Al<sub>4</sub>NiPt<sub>2</sub>Co (#65) was studied in DFT-r2SCAN, where its density equals 9.871 g/cm³, its mean distance to the nearest neighbour equals 2.522 Å, its lattice constant a equals 6.059 Å, its lattice constant b equals 12.01 Å, its lattice constant c equals 2.846 Å and its mean distance from the Co site to its 14 nearest neighbours equals 2.685 Å.
Within DFT-r2SCAN, VAuGa (P-62m) (remark: not the ground state) is found to have a density of 10.84 g/cm³, a mean distance to the nearest neighbour of 2.653 Å, a lattice constant a of 7.379 Å, a lattice constant c of 3.096 Å and a mean distance from the Au site to its 11 nearest neighbours of 2.792 Å.
Within DFT-r2SCAN, Sn<sub>6</sub>SiGe<sub>3</sub> (#160) is found to have a density of 5.343 g/cm³, a mean distance to the nearest neighbour of 2.619 Å, a lattice constant a of 4.389 Å, a lattice constant c of 53.54 Å, a mean distance from Ge to its 4 nearest neighbours of 2.647 Å and a mean distance from Si to its 4 nearest neighbours of 2.594 Å.
Within DFT-r2SCAN, YRbS<sub>2</sub> (#164) is found to have a density of 3.574 g/cm³, a mean distance to the nearest neighbour of 2.920 Å, a lattice constant a of 4.036 Å, a lattice constant c of 7.853 Å and a mean distance from the Y site to its 6 nearest neighbours of 2.771 Å.
AlCuNiNb (#186) was studied in DFT-r2SCAN, where its density equals 7.295 g/cm³, its mean distance to the nearest neighbour equals 2.478 Å, its lattice constant a equals 4.073 Å, its lattice constant c equals 7.675 Å and its mean distance from the Nb site to its 14 nearest neighbours equals 2.811 Å.
Within DFT-r2SCAN, Al<sub>2</sub>ScLa (#123) is found to have a density of 4.241 g/cm³, a mean distance to the nearest neighbour of 3.032 Å, a lattice constant a of 3.587 Å, a lattice constant c of 7.237 Å and a mean distance from the Al site to its 13 nearest neighbours of 3.256 Å.
Within DFT-r2SCAN, Ge<sub>2</sub>Pb<sub>7</sub>C (#160) is found to have a density of 8.105 g/cm³, a mean distance to the nearest neighbour of 2.669 Å, a lattice constant a of 4.459 Å, a lattice constant c of 57.38 Å and a mean distance from the Pb site to its first shell of neighbours of 2.856 Å.
Within DFT-r2SCAN, BiPb<sub>2</sub>Be<sub>2</sub>Sb<sub>3</sub> (#5) is found to have a density of 6.965 g/cm³, a mean distance to the nearest neighbour of 2.586 Å, a lattice constant a of 13.95 Å, a lattice constant b of 6.200 Å, a lattice constant c of 6.194 Å and a β of the conventional cell of 116.3 °.